| compound | case | method | remark | standard Gibbs energy change at 25 °C [kJ/mol] |
|---|---|---|---|---|
| the aqueous conversion of [Ti(C2O4)2(OH)(H2O)]⁻ (distorted octahedral, singlet, ligand bound by 4 carboxyl O) to [Ti(C2HO4)(C2O4)(OH)2]⁻ (octahedral, singlet, ligand bound by 4 carboxyl O, protonated at carboxyl O) | balanced by liquid water; ligand, in any protonation state: oxalate | r2SCAN-D4/SMD//B3LYP-D4 with no outer waters | not checked against measurements | 15.9 |
| aqueous conversion of [Ca(C5H7O2)(OH)(H2O)3] (distorted octahedral, singlet, ligand bound by 2 carbonyl O) to [Ca(C5H7O2)(OH)(H2O)2] (trigonal bipyramidal, singlet, ligand bound by 2 carbonyl O) | balanced by liquid water; ligand, in any protonation state: acetylacetonate | LC-ωPBE-D3(BJ)/SMD//B3LYP-D4 with no outer waters | not checked against measurements | 14.7 |